Calculated properties

Ag7Al [Immm, #71] by DFT (PBEsol) → volume per atom 16.4 Å^3/atom
ScRh2Si2 [I4/mmm, #139] by PET-OMAD-S (machine-learned potential) (remark: without LO-TO splitting) → ω_max(Γ) 518 1/cm
FePt3 [P4/mmm, #123], manganese incorporated on the iron sublattice, on 1 of 8 sublattice sites by HSE06 hybrid DFT (remark: doubtful) → ΔE_sub -0.56 eV
gurimite (Ba3V2O8), phosphorus incorporated on the oxygen sublattice (5-fold site), dopant: P, 12.5% by r2SCAN meta-GGA → total spin magnetic moment of the cell 1 μ_B, highest spin magnetic moment among all atomic sites 0.430 μ_B